Simulation summary

formula, space group, theory, remark, enthalpy of mixing ΔH_mix from the P42/mmc end members TaW2Mo5 and TaTi2Mo5 [meV per atom]
TaTiWMo5, P42/mmc, MS1, doubtful: it includes the strain energy of another functional's geometry, -35.51